Mg at the symmetric (11-23)[1-100] tilt GB in Ru (hcp), boundary loaded with 1.21 solute atoms per nm² by DFT-PBEsol (remark: the same calculation in r2SCAN missed its lab check) -> segregation energy at the most favorable segregation site, referenced to the lowest-energy bulk Ru site (negative means segregation is favorable) -1.33 eV